DFT results

C11b-WSi2(110)/O (7.1 nm⁻²)/C11b-WSi2(110) stack, sequence from the lowest layer up, close-packed atomic rows parallel to each other | DFT (r2SCAN) (remark: an idealized interface; a lower structure may exist) | oxygen net Bader charge per unit area -11.5 e/nm²
fcc Cu(001) junction with an O areal density of 15.6 × 10¹⁸ m⁻² between the two Cu leads, sequence from the lowest layer up, close-packed atomic rows parallel to each other | DFT (r2SCAN) (remark: an idealized interface; a lower structure may exist) | oxygen net Bader charge per unit area -17.3 e/nm²
hcp Ru(0001) / 3.1 O atoms per nm² / CsCl-type RuAl(110) junction, listed bottom to top, 15:8 surface-cell match, strain ≤ 2%, close-packed rows parallel | DFT (r2SCAN) (remark: an idealized interface) | oxygen net Bader charge per unit area -5.0 e/nm²
bcc Mo(110) / 7.1 O atoms per nm² / bcc W(110) junction, bottom layer first, strain at most 0.3%, close-packed rows parallel | DFT (r2SCAN) (remark: an idealized interface) | oxygen net Bader charge per unit area -8.6 e/nm²